{"formula": "Mg6ZnBeS8", "sg": "Amm2, no. 38", "xc": "LDA", "remark": "doubtful: it includes the strain energy of another functional's geometry", "mixing energy relative to BeMg3S4 and ZnMg3S4 in the I-42m structure [meV/atom]": 3.678}